[rev-vdW-DF2] α-cristobalite SiO2(101) surface with 4.9 single silanol groups per nm², band of the antisymmetric C-H stretch of CH3 bonded to N (the lower in wavenumber of 2 such; 3 modes per cell) at the reacting site after the step O-SiMe3* + Sn(NMe2)4 → O-Sn(NMe2)3* + SiMe3(NMe2) (earlier: SiMe3(NMe2) binds at O-H and loses NMe2 as HNMe2), 1.6 nm² cell (remark: not checked against measurements; the product may have lower forms): infrared intensity (per cell, field normal to the surface) = 10 km/mol